Simulation summary

Crystal, Space group, Case, Theory, Remark, Result
ScRu2Ge2, I4/mmm, -, hybrid DFT (HSE06), -, C33 249.0 GPa; C44 33.30 GPa; νH 0.349
rhombohedral Mg₅Zn₃O₈, #166, "Cu substitutional on Mg (site 2 of 3), dopant: Cu, 20%", PBEsol+DMFT, -, largest paramagnetic-state d-shell local moment at long times 0.903 μB; maximum short-time (τ = 0) d-shell moment 0.957 μB
ZnPbTi4N2, P-6m2, -, BEEF-vdW, -, density of states within about 0.4 eV of the Fermi energy 0.605 states/eV per atom
orthorhombic Mg₁₄AlSn, #38, "neutral Al antisite on the Mg site (site 2 of 7), vs. pure elements, 32 atoms/cell", DFT (r2SCAN), "doubtful: the k-mesh, or the interpolation on it, may be too coarse", defect formation enthalpy ΔHf 0.19 eV
Ta4FeZn, P4/mcc, "(101) surface, 3.9 Å film", HSE12, -, E_vac − EF 4.25 eV
orthorhombic Sr₃ZnIn(001) slab, #63, 5.6 Å thick layer, DFT (r2SCAN), -, avg. NN distance rNN 3.262 angstrom; slab thickness between the outermost nuclei 3.080 angstrom; minimum interatomic distance 3.181 angstrom
Mg₂Sc₃Ni₂, -, "(110) slab, ≈11-Å-thick layer, indices in the ordered crystal's lattice basis", DFT (PBEsol), -, density of states within about 0.2 eV of the Fermi energy 1.046 states/eV per atom; spin polarization ratio near the Fermi energy 11.07 %; highest spin magnetic moment among all atomic sites 0.328 μB
orthorhombic AuI, #70, "Ni substitutional on Au, 1 in every 16 substituted", HSE12s, -, calculated largest Eg near the Fermi energy 2.315 eV; calculated occupied-unoccupied gap 2.315 eV; net spin magnetisation per cell 1 μB; highest spin magnetic moment among all atomic sites 1.009 μB
tetragonal Ca₂Mg₅As₃N₂, #139, "neutral C interstitial defect, cell size N_atoms = 24", DFT (r2SCAN), -, density of states within about 0.4 eV of the Fermi energy 0.021 states/eV per atom
monoclinic Ba₂Cu₄Zn₅, #12, "Pt substitutional on Cu (next to 2 Cu and 4 Zn), dopant: Pt, 8.33%", DFT (PBEsol), -, density of states within about 0.4 eV of the Fermi energy 0.451 states/eV per atom
trigonal TaWSe₂Te₂, #156, "S substitutional on Se (site 2 of 4), 1 in every 12 substituted", MACE-MPA-0 (machine-learned potential), doubtful: it includes the strain energy of another functional's geometry, ΔE_sub -0.34 eV
rhombohedral MoPd₃Se₈, #148, -, hybrid DFT (HSE06), "doubtful: a missing or small moment may come from starting with too little spin, or none", density of states within about 0.4 eV of the Fermi energy 0.486 states/eV per atom; ΔH_mix relative to PdSe₂ (Pa3̄) and MoSe₂ (Pa3̄) 5.603 meV atom⁻¹
trigonal HgO, #154, "Pd substitutional on Hg, 1 in every 12 substituted", DFT (r2SCAN), doubtful: it includes the strain energy of another functional's geometry, ΔE_sub 1.04 eV
tetragonal HfNbTi₃C₅(110) slab, #107, 6.6 Å thick layer, hybrid DFT (HSE06), -, calculated energy gap 0.00 eV
tetragonal YScN₂, #141, -, PET-OMAD-S+D3(BJ) (machine-learned potential), -, Hill shear modulus 142.1 GPa; isotropic Young's modulus in the Voigt–Reuss–Hill (VRH) scheme 339.1 GPa; C11 388.1 GPa; C12 75.82 GPa; C13 79.65 GPa; C33 409.8 GPa
monoclinic Cd₄FeOTe₂Se₂, #5, -, DFT (r2SCAN), -, magnetic moment per atom 0.40 μB per atom
orthorhombic In₂GaP₂Sb, #44, "Ge substitutional on Ga, 1 in every 5 substituted", SG4, doubtful: it includes the strain energy of another functional's geometry, ΔE_sub 1.18 eV
orthorhombic Sc₂GaAl₂N₅, #44, "neutral native Ga interstitial, vs. pure elements, 50 atoms/cell", PET-OMat-S (machine-learned potential), -, defect formation enthalpy ΔHf 5.35 eV
monoclinic In₈P₆AsSb, #6, "neutral native In interstitial, vs. pure elements, 32 atoms/cell", DFT (r2SCAN), doubtful, defect formation enthalpy ΔHf 3.22 eV
NbSi, P213, "(001) surface, 10.0 Å film", DFT (r2SCAN), -, specific surface energy 2.00 J/m²
V3CoGaSe8, R3m, "neutral Ga-on-Se antisite (next to 1 Co, 1 Ga and 2 V), 26-atom cell", hybrid DFT (HSE06), -, net spin magnetisation per cell 10.3 μB; highest spin magnetic moment among all atomic sites 1.655 μB
tetragonal MgPd₄In₃, #139, "Cd substitutional on Mg, 1 in every 4 substituted", hybrid DFT (HSE06), -, density of states within about 0.4 eV of the Fermi energy 0.276 states/eV per atom
RuCo4Ni3, Pmm2, "(110) surface, 8.1 Å film", DFT (r2SCAN), -, calculated energy gap 0.00 eV
tetragonal Ni₂B, #140, -, DFT-LDA, -, density of states within about 0.4 eV of the Fermi energy 0.645 states/eV per atom
monoclinic Ta₅Mo, #12, "Sc substitutional on Ta (site 3 of 3), 1 in every 20 substituted", HSEsol, -, density of states within about 0.4 eV of the Fermi energy 0.811 states/eV per atom
orthorhombic Ti₅VGa₆, #71, "neutral Ga antisite on the Ti site (site 2 of 3), vs. pure elements, 36 atoms/cell", DFT (PBEsol), -, defect formation enthalpy ΔHf 0.77 eV
NaMnSi₂O₆ pyroxene, -, "Pt substitutional on Mn, 1 in every 4 substituted", DFT (r2SCAN), -, calculated occupied-unoccupied gap 0.350 eV
IrCo, R-3m, "(10-11) surface, 9.1 Å film", HSE12, "doubtful: the cells may be in different spin or electronic states, so their differences needn't come from the stated change", density of states within about 0.2 eV of the Fermi energy 0.314 states/eV per atom; spin polarization ratio near the Fermi energy -0.63 %; highest spin magnetic moment among all atomic sites 2.319 μB
CsYMnBr6, P312, -, DFT-LDA, -, highest spin magnetic moment among all atomic sites 4.322 μB
monoclinic Pb₂Mg₂As₂O₈ClF, #5, -, hybrid DFT (HSE06), -, mean atomic volume 14.7 A^3/atom
hexagonal CoAl₆Ge₂(101̄0) slab, #189, 17.2 Å thick layer, HISS, -, density of states within about 0.2 eV of the Fermi energy 0.200 states/eV per atom
tetragonal Sc₄SbTe₃, #139, -, DFT (r2SCAN), -, density of states within about 0.4 eV of the Fermi energy 0.620 states/eV per atom